Calculated properties

(0001) surface of α-Al$_2$O$_3$, hydroxylated with 15.3 bridging OH per nm², reaction O-H* + Ta(NtBu)(NMe2)3 → O-Ta(NtBu)(NMe2)2* + HNMe2 (first ligand exchange), simulation cell of area 1.37 nm² by rev-vdW-DF2//r²SCAN+rVV10 (remark: r2SCAN+rVV10 missed its lab check on barriers; a lower path may exist; includes a rearrangement after desorption) → overall ΔE‡ including the desorption step (greatest rise from any state to any that follows it) 0.69 eV
hydroxylated β-Ga$_2$O$_3$(010) with 5.8 terminal and 5.8 bridging OH/nm², reaction O-H* + AlCl3 → O-AlCl2* + HCl (first ligand exchange), surface supercell of 1.37 nm² by ωB97M-V//r²SCAN+rVV10 (remark: r2SCAN+rVV10 missed its lab check on barriers; a lower path may exist; the path ends above the lowest product, and the step's own rise may be far lower; the saddle may be that of another motion) → E$_a$,overall incl. desorption (largest energy increase from any state to a later one) 1.53 eV
amorphous GaF3, ligand transfer F* + Sn(acac)2 → acac* + SnF(acac), which hands acac to a top Ga atom (originally bonded to 5 F), 1.39 nm² cell by rev-vdW-DF2//r²SCAN+rVV10 (remark: r2SCAN+rVV10 missed its lab check on barriers; a lower path may exist; a more strongly bound state lies off this path; one site of one small amorphous model) → E$_a$,overall (largest rise from any state to a later one, incl. desorption) 0.84 eV
(101)-oriented alpha-cristobalite SiO$_2$ with a silanol number of 4.9 OH/nm2 (all single silanols), reaction O-AlEt2* + H2 → O-AlHEt* + C2H6 (co-reactant's ligand exchange; following O-H* + AlEt3 → O-AlEt2* + C2H6; the grafted Al is bonded to one O and one OH of the surface), simulation cell of area 1.63 nm² by rev-vdW-DF2//r²SCAN+rVV10 (remark: r2SCAN+rVV10 missed its lab check on barriers; includes a rearrangement after desorption) → overall ΔE‡ including the desorption step (greatest rise from any state to any that follows it) 1.58 eV